hybrid DFT (HSE06) predicts that S on the Si site in 4H-SiC (on the quasi-cubic site of Si, net spin 1 μB at charge -1 and 0 μB at charge -2) (remark: such barriers missed their lab check, and real ones can be far lower) has a classical capture barrier from the configuration-coordinate curves (electron capture at charge -1) of 0.07 eV and a Marcus capture barrier (electron capture at charge -1) of 0.07 eV.